Computed values

| compound | case | theory | remark | result |
|---|---|---|---|---|
| atom of fluorine bound to the Si-terminated (112) face of tetragonal WSi2 already covered with 16.9 extra silicon atoms per square nanometer | slab area 1.24 × 10⁻¹⁴ cm² per cell | rev-vdW-DF2 | the surface itself rearranges; the layer rearranges into a lower form than its reference; the layer has a lower arrangement that the search missed | q_ads (Bader) -0.86 e; ΔWF on adsorption 0.08 eV; upper end of the adsorbate's harmonic vibrational spectrum 620 cm^-1 |
| (101) surface of α-cristobalite SiO2 with 4.9 Q³ silanols/nm² | band of the bend of OH bonded to B and Hf (the higher in wavenumber of 2 such; one mode per cell) at the reacting site after the step B-O-H* + HfCl4 → B-O-HfCl3* + HCl (earlier: BCl3 binds at O-H and loses Cl as HCl, then H2O replaces the grafted group's Cl with OH, releasing HCl (twice)), computational cell 1.6 nm² in area | PBEsol | not checked against measurements; the product may have lower forms; rough, from few k-points | IR band intensity per simulation cell (sum over both field directions parallel to the surface) 96 km/mol |